Simulation summary

Task: estimate the r2SCAN result for monoclinic BiCsMgSe$_3$ [P2$_1$/m, no. 11].
Answer: r2SCAN E$_g$ w/o SOC 1.96 eV

Q: What does r2SCAN give for Tl2BeSiTe4 [I-42m]?
A: The r2SCAN E$_g$ w/o SOC is 0.66 eV.